| compound | symmetry | system | functional | remark | result |
|---|---|---|---|---|---|
| adsorbed CH3C on the Ni/Si-terminated (111) surface of NiSi | - | periodic surface cell of 1.16 square nanometres | rev-vdW-DF2 | the surface itself rearranges; at best metastable in rev-vdW-DF2; a forced packing, past saturation | WF at 11.2 per nm² 3.58 eV; Bader net charge per adsorbed species (mean) at 11.2/nm² -1.49 e |
| w-AlN | - | Mg_Al, charge 0, spin 1/2, about C3v symmetry, nucleus: Mg with 4 N at 1.99 to 2.25 Å, part of the defect, 2.25 Å from the atom with the most spin | HSE06 | the isotropic part lacks core polarization | isotropic HFCC of magnesium-25 9.17 MHz; dipolar hyperfine constant b(²⁵Mg) with A∥ = a + 2b -1.75 MHz |
| fluorinated monoclinic HfO2(001) surface with 7.6 bridging F atoms per nm² | - | Si atom (in C3H9Si; bonded to 3 C, and to O of the surface) of reacted SiMe3Cl (split into C3H9Si (on O) and Cl (on Hf)), surface coverage 0.95 nm⁻² | PBEsol ΔSCF on r²SCAN+rVV10 geometries | not checked against measurements; one of several forms of this termination; the surface is metastable, as it has a lower form; other products may be lower | Si 2p3/2 core-electron binding energy shift (ΔCEBE) from the Si site with 3 C and one Cl as bonded neighbours in an isolated SiMe3Cl molecule -0.56 eV |
| Al3Sc | Pm-3m, #221 | Re_Al | LAK + defect scattering theory | not checked against measurements | residual resistivity per atomic percent in the dilute limit 30.0 μΩ cm per at.% |
| N_O in amorphous In-Ga-Zn-O (In:Ga:Zn = 5:1:3) | - | at an O position whose bonds measured 1.91 and 1.99 Å to Zn and 2.25 Å to In before the defect was introduced | HISS | a learned potential made the glass; not checked against measurements, and a related check on crystals missed; a single hole may be bound too weakly; one site in one model | (+/0) CTL below the CBM 0.33 eV; (0/−) CTL below the CBM 0.90 eV; (+/0) CTL above the VBM 2.46 eV; (0/−) CTL above the VBM 1.89 eV |
| the gas-phase reaction SiF3(OEt) → SiHF3 + MeCHO | - | - | PBE0-D3(BJ) | not checked against measurements | reaction enthalpy ΔHr at T = 298 K 179.6 kJ mol⁻¹; ΔS of reaction at T = 298 K and p = 1 bar 163 J/(mol K) |
| native oxide of Co metal (wurtzite CoO(0001) model, 5.7 bridging OH groups per nm²) | - | MoCl5 adsorbed on a full inhibitor layer of butanethiol (bound by BuSH + OH* → C4H9S* + H2O; 5.7 per nm²), less one molecule per cell,, 1.40 nm² periodic slab model | r²SCAN+rVV10 | not checked against measurements; it binds more strongly between the inhibitors; its electronic state is in doubt; the adsorbed precursor has a lower state, perhaps behind a barrier; the adsorbed precursor is ionized, so this holds only at about one per cell | adsorption energy for molecular (undissociated) adsorption, negative if favourable -1.08 eV |
| bare TiN(100) vs. amorphous SiO2 (4.1 OH nm⁻²) | - | initial uptake of RuO4 after the inhibitor isopropanol (100 Pa; a layer with a one-molecule gap in each cell wherever it stays), p_precursor = 10 Pa | transition-state theory on r²SCAN+rVV10 (no better than guessing on published processes) | this method missed its lab check on sticking probabilities; first steps on ideal surfaces, not a film's selectivity; one patch of a glass that a learned potential made; the limits are for a further step that takes 1 s or no time; the slab has a lower form; this approach missed its lab check on selectivity; uptake on SiO2 is rough; uptake on TiN(100) is rough | lower limit of lg(r_TiN(100)/r_SiO2) at 150 °C 11.3; lower limit of lg(r_TiN(100)/r_SiO2) at 250 °C 10.0; lower limit of lg(r_TiN(100)/r_SiO2) at 350 °C 9.1; upper limit of the common logarithm of the ratio of the uptake rate on the (100) surface of TiN to that on SiO2 at 150 °C 23.4; upper limit of the common logarithm of the ratio of the uptake rate on the (100) surface of TiN to that on SiO2 at 250 °C 22.0; upper limit of the common logarithm of the ratio of the uptake rate on the (100) surface of TiN to that on SiO2 at 350 °C 21.1 |
| silicon (100)-(2×1) with a single hydrogen on each dimer atom, after 5.1 H per nm² are replaced by bromine | - | reaction H(surface) + HBr(g) → Br(surface) + H2(g), in-plane supercell area: 1.18 nm2 | r²SCAN+rVV10 | this method missed its lab check on metals | integral reaction energy at this coverage, averaged from zero coverage -0.89 eV; average ΔE of reaction over the coverage range from 3.4 per nm² to the present coverage -0.83 eV |
| HCOO on ethylbenzene-modified Mo(110) (1.7 ethylbenzene molecules nm⁻²) | - | 1.75 nm² cell, PhEt: ethylbenzene | RPBE//rev-vdW-DF2 | the same calculation in rev-vdW-DF2 missed its lab check on clean surfaces; the search may have missed a lower arrangement of the layer; the clean surface's cell may differ in width | change in adsorption energy relative to the clean surface (positive = weaker binding) 0.11 eV |
| gas-phase reaction Ni(PMe3)2 → Ni(PMe3) + PMe3 | - | - | a collision-limit estimate on CCSD(T)//PBE0-D3(BJ) | not checked against measurements; a ground state's spin is unsure; a large T1 diagnostic | log10 of the upper limit to the high-pressure-limit rate constant (s⁻¹) at 200 °C -6.3; log10 of the upper limit to the high-pressure-limit rate constant (s⁻¹) at 300 °C -1.9; log10 of the upper limit to the high-pressure-limit rate constant (s⁻¹) at 400 °C 1.1 |
| Re6 cluster adsorbed on clean alpha-Al2O3(0001) | - | lowest-energy 3D or upright configuration | r²SCAN+rVV10 | - | min. d(Re–Re), intracluster 2.39 Å; distance to the nearest surface O atom 2.17 Å; Bader charge transfer from the cluster to the support (positive when the cluster loses electrons) 0.04 e; Σm_Hirshfeld over the cluster atoms (spin only) 2.1 μB; E_adh (vs. isolated cluster at its as-adsorbed geometry, positive if bound) 6.55 eV |
| a-InGaZnO4 cooled at a rate of 3 × 10¹² K/s | - | H atom (neighbours Zn at 1.66 Å (which has 3 O), In at 2.13 Å (4 O); nearest O at 2.61 and 2.68 Å) at an O vacancy holding two H (charge 0; as two H on metals; the missing O was bonded to 3 In and 1 Zn; nearest metals Zn at 1.9 Å, In at 2.2 Å, In at 2.2 Å, In at 2.3 Å and Ga at 3.1 Å) | r2SCAN | such values missed their lab check, which had only other elements; a learned potential made the glass | C_Q (e²qQ/h) of ²H 0.058 MHz; electric-field-gradient (EFG) asymmetry η 0.16 |
| a Si vacancy near the interface of SiO2 on 4H-SiC(11-20) | - | 6.8 Å into the 4H-SiC from interface 2, at a site bonded to 4 C | TASK | one site in one model; shallow levels aren't counted; the defect moves or rebonds away from this site | stable charge state q at EF = EV (4H-SiC) 2 e; thermodynamically stable charge state with the Fermi level at the 4H-SiC CBM -4 e |
| TiN(111) slab capped by a complete layer of NH in place of the next N plane | - | Cl atom (in ClMoO2; bonded to Mo; accepting 2 H bonds from N) of the adsorbed product of the step N-H* + MoO2Cl2 → N-MoO2Cl* + HCl, surface coverage 1.08 nm⁻² | RPBE ΔSCF on r²SCAN+rVV10 geometries | not checked against measurements; an idealized termination; the product may have lower forms | Cl 2p3/2 binding energy shift relative to Cl bonded to Mo in gas-phase MoO2Cl2 (work function of the adsorbate-free surface added) -4.53 eV |
| vacancy-compensated Nd-doped Pca2₁ ZrO2, Nd on 12.5% of cation sites and vacancies on 3.12% of O sites | - | 0 GPa, Zr28Nd4O62 quasirandom supercell, single configuration, single domain, 1-axis on the long axis, 3-axis on the polarization vector as defined from cubic fluorite | r2SCAN | not checked against measurements; the polar phase is strongly distorted | d33 0.7 pm/V; d31 -0.2 pm/V; d32 -1.8 pm/V; d15 3.2 pm/V; d24 12.8 pm/V; effective d33,f of a film clamped by its substrate, along c -0.03 pm/V |
| the gas-phase dissociative electron attachment e⁻ + Rh(C5Me5)(CO)2 → Rh(CO)2⁻ + C5Me5 | - | - | ωB97M-V//ωB97X-D3(BJ) | not checked against measurements | thermochemical threshold at 0 K 1.85 eV |
| dissociation of adsorbed SiIOC(CH3)(CHC(CH3)(O)) into adsorbed acetylacetonate (acac) and adsorbed SiI on the Co/Si-terminated (100) surface of CoSi | - | acac: acetylacetonate | r²SCAN+rVV10//rev-vdW-DF2 | not checked against measurements; close to its periodic image, so may depend on the cell's size; the slab's lower magnetic state isn't used | surface reaction energy ΔE, each adsorbate in its own cell 0.32 eV |
| gaseous Co(O2CH) | - | name: (formato)cobalt | ωB97M-V//ωB97X-D3(BJ) | - | Co 4s contribution to the orbital occupied by the extra electron in the rearranged anion 75 %; O 2p contribution to the orbital occupied by the extra electron in the rearranged anion 6 %; attached-electron orbital fraction outside the space of occupied free-atom shells at the rearranged anion geometry 14 %; r_rms of the excess-electron orbital (rearranged anion) 2.0 Å |
| Cu | Fm-3m | H-P pair (interstitial H and P on Cu's site), 108-site supercell, 3.16 Å apart, sharing 3 host neighbours, H beside 6 Cu | r2SCAN | - | V_rel(pair) − ΣV_rel(isolated defects) 0.4 Å3; max. displacement of a matrix atom 0.04 Å; H Bader charge -0.29 e; shortest H-Cu interatomic distance 1.83 Å; P Bader charge -0.58 e; shortest P-Cu interatomic distance 2.48 Å |
| hexagonal La2O3 | - | Si_La, charge +1, atom: O with 1 Si at 1.68 Å and 3 La at 2.41 to 2.42 Å, 1.7 Å from the defect | PBEsol ΔSCF on r²SCAN geometries | such values missed their lab check | O 1s BE shift referenced to the same crystallographic site in the pristine host 1.34 eV; O 1s core-level binding energy shift relative to the average over O sites in the perfect crystal 1.46 eV |
| SiF2 adsorbed on Si-terminated C54-TiSi2(111) | - | - | rev-vdW-DF2 | this method missed its lab check on binding energies | Gibbs adsorption energy within the harmonic approximation at 200 °C and 10 Pa -0.40 eV; Gibbs adsorption energy within the harmonic approximation at 300 °C and 10 Pa -0.16 eV; Gibbs adsorption energy within the harmonic approximation at 400 °C and 10 Pa 0.09 eV |
| amorphous SiBCN with 8% H (modelled as Si28B24N54C8H10) | - | reaction Si-N + H2 → Si-H + H-N of one molecule with one Si-N bond, at the bond with the lowest transition state found | rev-vdW-DF2 on r²SCAN+rVV10 geometries | barely checked against measurements; the glass is a bond-switching model; this glass's gap and easiest reactions may be those of defects; probably about 0.2 eV too low, to judge by coupled cluster on molecules; the molecule may have easier ways to react | energy barrier relative to the most stable pre-reaction complex at the bond 1.10 eV |
| diamond-cubic Ge | Fd-3m | H on Ge's site, charge -3, H relaxed off the site, like an interstitial beside a vacancy, no free-carrier scattering, 1e20 defects/cm³ | r²SCAN + T-matrix and Boltzmann transport | this method missed its lab check on dopants that give free carriers; rough, as its electronic state depends on the k-points; rough, as an atom is too loosely held to be harmonic; sensitive to a small gap between the defect's levels | LTC at 300 K with the defect modelled solely by its mass difference ΔM 50.2 W m⁻¹ K⁻¹; lattice thermal conductivity κL at 300 K including only the force-constant perturbation of the defect 19.5 W m⁻¹ K⁻¹ |